{"formula": "TaPt2Ni", "sg": "I4/mmm", "xc": "PBEsol", "formation energy [eV/atom]": -0.68}
{"formula": "Al3Ga2PAs4", "sg": "Imm2", "xc": "LDA", "hole mass (harmonic mean over directions) [m_e]": 0.191}
{"formula": "cubic tetranickel nitride", "xc": "SevenNet-l3i5 (machine-learned potential)", "formation energy [eV/atom]": 0.09}
{"formula": "FrAgCu2Se2", "sg": "C2/m", "case": "+2% (010) biaxial strain", "xc": "PBEsol+SOC", "theoretical band gap [eV]": 1.42}
{"formula": "La4Y2O9", "sg": "P3m1", "xc": "PBEsol", "remark": "doubtful", "hole mass (harmonic mean over directions) [m_e]": 3.881}
{"formula": "Co3PdC", "sg": "Pm-3m", "xc": "PBEsol", "volume [Å³/atom]": 10.4}
{"formula": "Hg3Zn4Se7", "sg": "R3", "xc": "r2SCAN", "electron effective mass [m_e]": 0.06}
{"formula": "BaRuAsO6", "sg": "P312", "xc": "PBEsol", "remark": "not the ground state", "lowest optical phonon at the zone centre (negative if imaginary) [cm⁻¹]": 92.28}